First-principles data

According to HSE06@PBE, the (010) face of PbHfS3 (No. 62) (3.8 Å thick) has an electron affinity of 3.63 eV.
According to RPBE, the (100) face of LiBGeO4 (No. 82) (4.6 Å thick) has an electron affinity of 2.90 eV.